Calculated properties

[PBEsol on rescaled r2SCAN geometries] Pt2Al3 intermetallic in P-3m1, self-supporting film (orientation (0001), thickness 1.04 nm), 10 atomic layers, both faces Al-terminated and cut 0.97 Å above the next Pt layer (remark: not checked against measurements): excess energy with respect to bulk at 0 K = 0.307 eV atom⁻¹, effective surface energy γ_eff at 0 K (excess energy per nominal area) = 1.61 J/m^2
[PBEsol on rescaled r2SCAN geometries] Os2Al3 intermetallic in I4/mmm, self-supporting film (orientation (110), thickness 1.1 nm), 5 atomic layers (remark: not checked against measurements): excess energy with respect to bulk at 0 K = 0.368 eV atom⁻¹, effective surface energy γ_eff at 0 K (excess energy per nominal area) = 2.37 J/m^2